Computed values

rev-vdW-DF2 predicts that the dissociation of adsorbed SiBrCH3 into adsorbed SiCH3 and adsorbed Br on the Si-terminated (021) surface of C49-TiSi2 (indexed with a < c < b) (remark: the saddle is mainly another motion than the bond's breaking) has a Si-Br bond length in the transition state (breaking bond) of 2.36 Å, a ν‡ (magnitude of the imaginary frequency, fixed slab) of 11 cm-1, a net Bader charge of the adsorbate at the transition state of -0.20 e and an E_ZPE(TS) − E_ZPE(IS) of -0.01 eV.